Simulation summary

KLaS$_{2}$ (potassium lanthanum sulfide) (R$\bar{3}$m) | MACE-MPA-0 (machine-learned potential) | highest zone-centre vibration of the computed cell 236.5 cm⁻¹
NaCl-type barium telluride | DFT (r2SCAN) | highest zone-centre vibration of the computed cell 99.97 cm⁻¹
MgGeZn$_{2}$SO$_{3}$ (Pmm2) | MACE-MPA-0 (machine-learned potential) | highest zone-centre vibration of the computed cell 555.3 cm⁻¹
MoSiGe (P3$_{2}$12) | DFT (r2SCAN) | highest zone-centre vibration of the computed cell 356.0 cm⁻¹ | energy of mixing from MoSi2 and MoGe2 in the P6222 structure 32.72 meV/atom
GaInSTe (P3m1) | PBEsol+D3(BJ) | highest zone-centre vibration of the computed cell 270.0 cm⁻¹
SnHgPbZnS$_{4}$ (Pmm2) | DFT (r2SCAN) | highest zone-centre vibration of the computed cell 273.3 cm⁻¹
Be2Zn3CdSe3STe2 (P1) | DFT (r2SCAN) | highest zone-centre vibration of the computed cell 488.2 cm⁻¹ | energy of mixing from Be2Zn3CdSe4Te2 and Be2Zn3CdS4Te2 in the P1 structure 2.007 meV/atom
Ge$_{2}$CSi$_{5}$ (I$\bar{4}$) | DFT-LDA | highest zone-centre vibration of the computed cell 702.5 cm⁻¹ | energy of mixing from Ge3Si5 and C3Si5 in the I-42m structure 50.73 meV/atom